Simulation summary

- (101)-oriented tetragonal Sc₆C₂Bi₃ surface (No. 139), 8.7 Å film: hybrid DFT (HSE06) density of states within about 0.2 eV of the Fermi level 0.503 states/eV per atom
- hexagonal Ca₅Ir₃O₁₂ (No. 189), Sn substituting for Ir, 1 in 6: HSEsol density of states within about 0.4 eV of the Fermi level 0.206 states/eV per atom
- tetragonal strontium hafnium oxide, Lu substituting for Sr, 1 in 6: hybrid DFT (HSE06) (remark: doubtful: the cell's symmetry or starting geometry may have kept it from a lower structure) substitution energy 2.62 eV
- tetragonal Sr₂Pt₃Al₄Ge (No. 115), Ga substituting for Ge, 1 in 4: MS-PBEl (remark: doubtful: it includes the strain energy of another functional's geometry) substitution energy -0.07 eV
- (100)-oriented tetragonal MgY₄In₃ surface (No. 139), 7.9 Å film: N12 (remark: doubtful: it includes the strain energy of another functional's geometry) surface energy 1.12 J/m²
- MgZrTiO5 (Cmc21), Sc substituting for Ti, 1 in 6: GW (G0W0 from HSE06) theoretical widest gap near the Fermi level 3.105 eV, theoretical gap between filled and empty levels 2.857 eV
- monoclinic SnGe₄ (No. 12), neutral Ge-site vacancy (site 4 of 4), 30-atom cell, Sn-rich: hybrid DFT (HSE06) (remark: doubtful: it includes the strain energy of another functional's geometry) defect formation energy 2.98 eV
- triclinic Pb₂Sn₃HgTe₆ (No. 2), Sb substituting for Pb, 1 in 6: TM (remark: doubtful: the cells may differ in a second way, such as a distortion that only some of them made, so their differences needn't come from the stated change) density of states within about 0.4 eV of the Fermi level 0.242 states/eV per atom
- La2Pd6P (R-3m): hybrid DFT (HSE06) density of states within about 0.2 eV of the Fermi level 0.392 states/eV per atom
- aluminium nitride (AlN), Ge substituting for N, 1 in 24: PET-OMat-S (machine-learned potential) substitution energy 7.98 eV
- NbMo (Pm-3m), Hf substituting for Nb, 6.25% Hf: vdW-DF-C09 density of states within about 0.4 eV of the Fermi level 0.745 states/eV per atom
- rhombohedral aluminium (Al) (No. 166), (0001)-oriented surface, 14.0 Å film: hybrid DFT (HSE06) (remark: doubtful: it includes the strain energy of another functional's geometry) surface energy 0.84 J/m² [experiment: Al (Fm-3m): mean surface energy 1.14 J/m² (in ultra high vacuum or helium)]
- Zn7Al (I4/mmm), (100) surface, 7.7 Å film: hybrid DFT (HSE06) theoretical band gap 0.00 eV
- orthorhombic TiTaW₁₄ (No. 65): r2SCAN+SOC density of states within about 0.4 eV of the Fermi level 0.373 states/eV per atom
- trigonal IrGe₄ (No. 152), Zn substituting for Ge (site 2 of 3), 1 in 24: r2SCAN+rVV10 substitution energy 0.55 eV
- Y6In2N (Fm-3m): PET-OMat-S (machine-learned potential) (remark: without LO-TO splitting) top optical phonon 378 cm⁻¹
- Cr3Si-type trimolybdenum silicide, Cr substituting for Si, 1 in 8: rMS-RPBEl (remark: doubtful: it includes the strain energy of another functional's geometry) substitution energy 1.98 eV
- cubic CaTiIrGa (No. 216): DFT (PBEsol) volume 16.2 Å³ per atom
- trigonal HgZnTe₂ (No. 156), Sb substituting for Te (next to 4 Hg), 1 in 16: r2SCAN+rVV10 (remark: doubtful: it includes the strain energy of another functional's geometry) substitution energy 0.79 eV
- trigonal RbFeO₆I (No. 149): vdW-DF-cx largest spin moment on one atom 1.692 μB
- rhombohedral Zn₄SSeTe₂ (No. 160), Sb substituting for Zn (next to 3 S and 1 Te), 1 in 16: BLYP (remark: doubtful: it includes the strain energy of another functional's geometry) substitution energy 2.27 eV
- monoclinic Ga₃AlB₄N₈ (No. 8), neutral antisite Ga on the B sublattice (site 2 of 3), 32-atom cell, from the pure elements: r2SCAN+rVV10 defect formation energy 1.62 eV
- β′-Mg₉Si₅, Au substituting for Mg (4-fold site), 1 in 18: DFT (r2SCAN) density of states within about 0.4 eV of the Fermi level 0.209 states/eV per atom
- AgInBi (Immm), (001) surface, 11.7 Å film: hybrid DFT (HSE06) theoretical band gap 0.00 eV
- tetragonal Sc₁₂TiAl₃ (No. 123), neutral antisite Ti on the Al sublattice (site 2 of 2), 32-atom cell, from the pure elements: hybrid DFT (HSE06) (remark: doubtful: it includes the strain energy of another functional's geometry) defect formation energy 1.87 eV
- ZrTiTa2N4 (Pmm2), Pb substituting for Ti, 1 in 4: DFT (r2SCAN) substitution energy 7.27 eV
- (001)-oriented monoclinic CdGa₂SnO₆ surface (No. 15), 8.3 Å film: DFT-LDA ionization potential 6.48 eV
- monoclinic Sc₈Cd₃Ag (No. 12): r2SCAN-L (remark: doubtful: it includes the strain energy of another functional's geometry) energy of mixing from Sc2Cd and Sc2Ag in the I4/mmm structure 9.447 meV/atom
- orthorhombic CdZnGeO₄ (No. 63), neutral O-site vacancy (4-fold site), 28-atom cell: r2SCAN0 theoretical widest gap near the Fermi level 3.312 eV, theoretical gap between filled and empty levels 3.312 eV
- InSnSb (R3m): TM density of states within about 0.4 eV of the Fermi level 0.424 states/eV per atom
- monoclinic Rb₃TlLa₂In₂O₈ (No. 12): MACE-MPA-0 (machine-learned potential) bulk modulus 70 GPa
- copper metagermanate (CuGeO₃), neutral Cu-site vacancy in a sheet, 30-atom cell: DFT (r2SCAN) (remark: not the ground state; doubtful) work function 7.07 eV